{"formula": "AgRhMg2", "sg": "P4/mmm", "xc": "DFT (r2SCAN)", "lightness in the CIE L*a*b* color space": 85, "redness (a*)": 1, "CIE 1976 b* coordinate": 17, "colour coordinate C* (CIELAB)": 17}
{"formula": "TcHICl6", "sg": "P1", "xc": "r2SCAN+rVV10", "density of states effective mass for electrons [m₀]": 12, "conduction band effective density of states N_c at 300 K [cm⁻³]": 1.1e+21, "energy separation to the next conduction band of the same spin [eV]": 0.06, "m_h* [m₀]": 17, "density of states effective mass of holes [m₀]": 12, "effective density of states in the valence band at 300 K [cm⁻³]": 1e+21}
{"formula": "PdZr6C4", "sg": "Cmcm", "xc": "DFT (r2SCAN)", "average volume per atom [Å^3/atom]": 15.2}
{"formula": "GaNa4KO4", "sg": "Pbca", "xc": "DFT (r2SCAN)", "principal component of the electric field gradient at the potassium site [×10²¹ V/m²]": -3.35, "potassium electric field gradient (EFG) asymmetry parameter": 0.96, "size of the K NMR quadrupolar coupling C_Q [MHz]": 4.89, "maximum potassium nuclear quadrupole resonance (NQR) frequency [MHz]": 2.80, "principal component of the electric field gradient at the gallium site [×10²¹ V/m²]": -1.60, "gallium electric field gradient (EFG) asymmetry parameter": 0.32}
{"formula": "Y6Ge2PS3", "sg": "C2/m", "xc": "DFT (r2SCAN)", "absorptive part of the interband relative permittivity at 3 eV": 7.6, "absorptive part of the interband relative permittivity at 5 eV": 7.0}
{"formula": "C14H13N5OZn", "sg": "P-1", "xc": "r2SCAN+rVV10", "d_NN(C–H) [Å]": 1.08, "shortest N–N distance [Å]": 1.15, "d_NN(C–N) [Å]": 1.28, "d_NN(C–O) [Å]": 1.32, "shortest C–C distance [Å]": 1.38, "d_NN(Zn–N) [Å]": 2.08}
{"formula": "In4AuPdBa2", "sg": "Amm2", "xc": "DFT (r2SCAN)", "optical dielectric constant (real part, 633 nm)": -1.1, "ε_2 at 633 nm": 16}
{"formula": "PtRh6Mo2", "sg": "C2/m", "xc": "DFT (r2SCAN)", "optical dielectric constant (real part, 633 nm)": -13, "ε_2 at 633 nm": 51}
{"formula": "Cu3P11", "sg": "Cm", "xc": "DFT (r2SCAN)", "mean Cu Bader volume [Å3]": 14.7, "mean P Bader volume [Å3]": 18.9}
{"formula": "CoRb2Br4", "sg": "Pnma", "xc": "r2SCAN+U+rVV10", "heat of formation [eV/atom]": -1.46}
{"formula": "Zn2Cu8Mg", "sg": "Immm", "xc": "DFT (r2SCAN)", "unscreened Drude plasma frequency ħω_p [eV]": 7.40, "smallest eigenvalue of the unscreened plasma frequency tensor [eV]": 7.00, "position of the lowest plasmon resonance [eV]": 10.90, "localized surface plasmon resonance quality factor −ε_1/ε_2 at 633 nm": 3.5, "fraction of incident sunlight absorbed by an opaque specimen [%]": 16, "daylight transmittance of a 10 nm film [%]": 44}
{"formula": "ordered Cs1.5Li0.5PuS3", "sg": "C2/m", "xc": "r2SCAN+rVV10", "electron effective mass [m₀]": 13.00}
{"formula": "Ga5Au2Ba", "sg": "C2/m", "xc": "DFT (r2SCAN)", "number of 5p electrons per barium atom in filled states": 5.9, "band center ε_5p − E_F of occupied Ba states [eV]": -13.74, "number of 5d electrons per gold atom in filled states": 9.5, "band center ε_5d − E_F of occupied Au states [eV]": -5.44, "number of 4s electrons per gallium atom in filled states": 1.3, "band center ε_4s − E_F of occupied Ga states [eV]": -6.13}
{"formula": "ordered VW0.5Mo0.5", "sg": "F-43m", "xc": "DFT (r2SCAN)", "reflectivity at 450 nm [%]": 55, "reflectivity at 550 nm [%]": 58, "reflectivity at 633 nm [%]": 59, "reflectivity at 650 nm [%]": 59}
{"formula": "Pd4TiZrHfAs4", "sg": "Pm", "xc": "DFT (r2SCAN)", "Fermi-level density of states g(E_F) in the presence of SOC [per eV per atom]": 0.14}
{"formula": "Al3AgMg2", "sg": "R-3m", "xc": "DFT (r2SCAN)", "average volume per atom [Å^3/atom]": 18.2}